First-principles data

Compound; System; Theory; Remark; Result
fluorinated monoclinic HfO2(-111) surface (18.3 F/nm²); "surface Hf atom (bonded to 3 O and 4 F, and to F of the adsorbate; 2.1 Å below the adsorbate-free surface's top heavy atom) beside intact adsorbed HF, coverage 0.76 × 10¹⁴ cm⁻²"; PBEsol ΔSCF on r²SCAN+rVV10 geometries; "its lab check passed, but had no case like this; the surface is metastable, as it has a lower form; a bond of the surface opens; less sure for a transition metal in a compound"; ΔEB(Hf 4f7/2) relative to the substrate line 1.05 eV
β-Si3N4(10-10) with 4.5 NH2 and 4.5 NH per nm²; Hf atom (bonded to 4 N, and to 2 N of the surface) of intact adsorbed Hf(NMe2)4, coverage 0.76 per nm²; PBEsol ΔSCF on r²SCAN+rVV10 geometries; "not checked against measurements; less sure for a transition metal in a compound"; Hf 4f7/2 core-level shift referenced to Hf bound to 4 N in gaseous TDMAH -1.61 eV